Simulation summary

r²SCAN gives Hf2RuPt3Si4 (P-4m2, No. 115) (under 15 GPa) a volume per atom of 14.8 Å³/atom.

SG4 gives ordered Rb2Cd0.5Zn0.5Sn (C2/m, No. 12) a θD^el of 126.4 K.

r²SCAN predicts that Sn3Ge7Si2 (Cm, No. 8) (-2% isotropic strain within the (010) plane) has a cell parameter a of 15.12 Å, a b of 4.151 Å, a unit-cell parameter c of 9.686 Å, a density of 5.230 g/cm^3, an avg. NN distance rNN of 2.459 Å and a shortest center-to-vertex distance in the Ge coordination polyhedron of 2.368 Å.

rVV10 gives MnCoAl2 (P4/mmm, No. 123) (lattice parameters set to MnCoZn2 values) a magnetization M of 0.80 Bohr magnetons per atom.

r²SCAN predicts that ordered Cd0.75Mg0.25Se0.625Te0.375 (P3m1, No. 156) has a conduction-band effective mass of 0.12 m0.

MACE-MPA-0 (machine-learned potential) gives SrCd2Bi2 (P-3m1, No. 164) a K0 of 30 GPa.

GGA-PBEsol gives MnW5 (Cmmm, No. 65) (alternating spin-up and spin-down (001) planes) a density of states N(E) averaged over approximately EF ± 0.4 eV of 0.812 states/eV per atom and a largest atomic spin magnetic moment of 0.842 μ_B.

rev-vdW-DF2 predicts that ReMoS2Se2 (R3m, No. 160) has a density of states N(E) averaged over approximately EF ± 0.2 eV of 0.561 states/eV per atom.

GGA-PBEsol predicts that SrAg2SnSe4 (I-42m) (remark: without LO-TO splitting) has a maximum zone-center phonon frequency (no LO-TO splitting) of 231 cm^-1.

AK13 gives ordered Mg0.4Cd0.4Zn0.2S (Imm2, No. 44) a calculated band gap Eg of 3.72 eV.

HSE gives Zr3Co3Zn2Hg (Amm2, No. 38) (Amm2 atomic arrangement with 33% mixed pairs) a density of states N(E) averaged over approximately EF ± 0.4 eV of 0.433 states/eV per atom, a spin polarization near the Fermi level of 17.14 % and a largest atomic spin magnetic moment of 1.833 μ_B.

PET-MAD-S 1.6 (machine-learned potential) predicts that hcp columbium has an energy relative to bcc of 308.7 meV/atom.

r2SCAN+D3(BJ) predicts that Se3S (C2, No. 5) (C2 atomic arrangement with 0% mixed pairs) has an E − E(P1 ordering) of -10.36 meV/atom.

GGA-PBEsol gives CuNCO (Cm) (+1.2% uniaxial strain along [010]) a volume per atom of 13.6 Å³/atom.

HSE12s predicts that HfZrTaTe6 (R3, No. 146) has a density of states N(E) averaged over approximately EF ± 0.2 eV of 0.394 states/eV per atom.

PBEsol+DMFT predicts that Ru3AlCo3 (R3m) (remark: not the ground state) has a largest persistent d-electron local moment in the paramagnet of 0.767 μ_B, a largest instantaneous d-electron local moment of 1.648 μ_B and a quasiparticle mass renormalisation of 1.811.

r2SCAN+rVV10 gives In4BN4As (R3m, No. 160) a volume per atom of 15.9 Å³/atom.

HSE predicts that Ga5N2As3 (R3m) has a calculated band gap Eg of 0.00 eV.

TM predicts that BeAs2 (C2/c, No. 15) (under 8 GPa) has a hole effective mass mh* harmonically averaged over directions of 0.182 m0.

SevenNet-0 (machine-learned potential) gives Ta6MoCo5 (Immm, No. 71) (remark: not the ground state) a lowest ω_opt(Γ) (< 0 if imaginary) of -125.1 cm^-1.

GGA-PBEsol gives La2Co3RuGe4 (P-4m2, No. 115) a polycrystalline shear wave velocity of 2.803 km/s and a θD^el of 360.9 K.

HSE06+D3(BJ) predicts that C12H18Cd2Cl4N6Te2 (P-1, No. 2) has a calculated band gap Eg of 2.78 eV.

HSE predicts that FeCoC (P2/m) (spins parallel) has a calculated band gap Eg of 0.00 eV.

LDA predicts that MgIn2CdCl6 (R3) has a volume per atom of 24.3 Å³/atom.

r²SCAN gives V5Ru3 (P4/mmm, No. 123) (+1.5% isotropic strain within the (001) plane) a density of states N(E) averaged over approximately EF ± 0.2 eV of 1.075 states/eV per atom, an E_strained − E_unstrained of 8.242 meV/atom and a mean biaxial stress (tension positive) of 6.695 GPa.

HSE gives Mg2PbHg4Te7 (R3m, No. 160) a calculated band gap Eg of 0.66 eV.

GGA-PBEsol predicts that SrMg2Cu2 (I4/mmm, No. 139) has a density of 4.074 g/cm^3, an avg. NN distance rNN of 2.725 Å, a cell parameter a of 4.276 Å, a unit-cell parameter c of 11.74 Å and a mean Cu-site bond distance (CN = 5) of 2.681 Å.

rSCAN gives Zr3O (P6322) a density of states N(E) averaged over approximately EF ± 0.2 eV of 0.640 states/eV per atom.

r²SCAN gives V6Cr2Mo3In (Immm, No. 71) (under 12 GPa) a first-shell Mo bond distance (max.) of 3.005 Å and a volume change of -4.968 %.

CHGNet 0.3.0 (machine-learned potential) predicts that CoN (F-43m) (-2% biaxial strain in the (110) plane) has an E_strained − E_unstrained of 0.229 meV/atom and a mean biaxial stress (tension positive) of -0.638 GPa.

PET-OMat-S (machine-learned potential) gives Ni2AuSn (F-43m, No. 216) (remark: without LO-TO splitting) a maximum zone-center phonon frequency (no LO-TO splitting) of 172 cm^-1.

PET-OMAD-S (machine-learned potential) gives Pt3Cu2 (R-3m, No. 166) a volume per atom of 13.7 Å³/atom.